Task: estimate the DFT-r2SCAN result for Ba2IrPtSi2 (space group P21).
Answer: mass density 8.06 g/cm3, energy above the convex hull of competing phases 42 meV/atom, energy of cohesion 5.29 eV per atom and density of states at the Fermi level 0.61 per eV per atom

Q: What does r2SCAN+rVV10 give for BiInF6 (space group No. 148)?
A: The mass density is 5.81 g/cm3, the energy above the convex hull of competing phases is 76 meV/atom and the energy of cohesion is 3.99 eV per atom.